Compound & System & Theory & Remark & Net Si growth per cycle (300 °C) [atoms/nm²] & Net Zr growth per cycle (300 °C) [atoms/nm²] \\
\hline
thermal ALD of ZrSi2 on Si-terminated ZrSi2(021) (axes c < a < b) from ZrCpCl3, then SiH3CH3 & doses: 10 Pa for 2 s then 100 Pa for 10 s, with 5 s purges & a mean-field microkinetic model on RPBE//rev-vdW-DF2 (worse than guessing on published processes) & this model missed its lab check; the model has no sink for the precursor's carbon, so any that stays limits growth; no growth of ZrSi2, with solid SiC favoured; that may be false, as this functional puts deposition too far uphill & 0.018 & 0.00 \\